First-principles data

| formula | symmetry | functional | remark | result |
|---|---|---|---|---|
| alpha-Eu2GeS4 | - | r2SCAN | - | elastic constant (C11) 72.3 GPa; elastic constant (C12) 21.4 GPa; elastic constant (C13) 27.2 GPa; elastic constant (C22) 58.5 GPa; elastic constant (C23) 20.1 GPa; elastic constant (C33) 75.2 GPa |
| C6H16Br6N4O4Re | P-1 | r2SCAN+rVV10 | - | elastic constant (C45) 3.3 GPa; elastic constant (C46) -1.0 GPa; elastic constant (C56) -1.7 GPa |
| Rb2AgAsS4 | P-1 | r2SCAN+rVV10 | - | elastic constant (C44) 7.6 GPa; elastic constant (C55) 7.9 GPa; elastic constant (C66) 11.4 GPa; elastic constant (C14) 0.1 GPa; elastic constant (C15) -3.3 GPa; elastic constant (C16) 4.2 GPa |
| V2RhPt9 | P4/mmm | r2SCAN | - | elastic constant (C11) 358 GPa; elastic constant (C12) 204 GPa; elastic constant (C13) 199 GPa; elastic constant (C33) 362 GPa; elastic constant (C44) 124 GPa; elastic constant (C66) 139 GPa |
| NaBa4Sb3O12 | Im-3m | r2SCAN | - | elastic constant (C11) 224 GPa; elastic constant (C12) 67.3 GPa; elastic constant (C44) 79.0 GPa |
| ScMgHfAg | P4mm | r2SCAN | - | elastic constant (C11) 134 GPa; elastic constant (C12) 31.0 GPa; elastic constant (C13) 57.2 GPa; elastic constant (C33) 107 GPa; elastic constant (C44) 52.2 GPa; elastic constant (C66) 22.2 GPa |
| Y2ZnAl3 | Fmmm | r2SCAN | - | elastic constant (C44) 73.5 GPa; elastic constant (C55) 73.0 GPa; elastic constant (C66) 73.7 GPa |
| CaC2-III | C2/m | r2SCAN | - | elastic constant (C46) -1.1 GPa |
| AgNb2Se4S2 | C2/m | r2SCAN+rVV10 | - | elastic constant (C44) 16.0 GPa; elastic constant (C55) 13.1 GPa; elastic constant (C66) 7.8 GPa; elastic constant (C15) 1.4 GPa; elastic constant (C25) 2.9 GPa; elastic constant (C35) 16.3 GPa |
| Ba2CoN2 | I4/mmm | r2SCAN | - | elastic constant (C11) 90.9 GPa; elastic constant (C12) 39.3 GPa; elastic constant (C13) 45.9 GPa; elastic constant (C33) 127 GPa; elastic constant (C44) 21.2 GPa; elastic constant (C66) 39.2 GPa |
| orthorhombic YF3 | Pnma | r2SCAN | - | elastic constant (C11) 221 GPa; elastic constant (C12) 98.3 GPa; elastic constant (C13) 122 GPa; elastic constant (C22) 240 GPa; elastic constant (C23) 60.8 GPa; elastic constant (C33) 141 GPa |
| Ba2LuInSe5 | Cmc21 | r2SCAN+rVV10 | - | elastic constant (C11) 90.5 GPa; elastic constant (C12) 23.0 GPa; elastic constant (C13) 32.2 GPa; elastic constant (C22) 56.2 GPa; elastic constant (C23) 28.4 GPa; elastic constant (C33) 63.3 GPa |
| CuCr4S8 | F-43m | r2SCAN | - | elastic constant (C11) 113 GPa; elastic constant (C12) 48.8 GPa; elastic constant (C44) 39.7 GPa |
| Rb3CdB5O10 | P21/c | r2SCAN | - | elastic constant (C46) 1.9 GPa |
| Pd5P2 | C2/c | r2SCAN | - | elastic constant (C44) 65.7 GPa; elastic constant (C55) 43.9 GPa; elastic constant (C66) 22.8 GPa; elastic constant (C15) 9.8 GPa; elastic constant (C25) 16.3 GPa; elastic constant (C35) 1.5 GPa |
| BaYBS4 | P21/m | r2SCAN | elastically unstable | elastic constant (C44) 29.5 GPa; elastic constant (C55) 27.5 GPa; elastic constant (C66) -9.3 GPa; elastic constant (C15) -23.1 GPa; elastic constant (C25) 0.9 GPa; elastic constant (C35) 0.4 GPa |